wurtzite AlN doped with 33.3% Gd on the cation sites, (0001) film at -3% biaxial strain, one quasi-random Al32Gd16N48 cell / r²SCAN (remark: not checked against measurements) / static dielectric constant in the c-plane, strain-clamped 11.04 / static dielectric tensor component ε$_{33}$ at fixed strain 12.55